{"compound": "Sc₂ZrO₅", "space_group": "Cmcm", "method": "r2SCAN", "total magnetic moment per atom [μB/atom]": 0.00}